Calculated properties

Formula & Symmetry & System & Functional & Largest spin moment on one atom [μB] \\
\hline
InGeCrF6 & P3 & on the lattice of InSnCrF6 & DD-r2SCANH & 2.906 \\
AuCrS2 & R-3m & (10-10) plane strained biaxially by -1% & mBEEF & 3.061 \\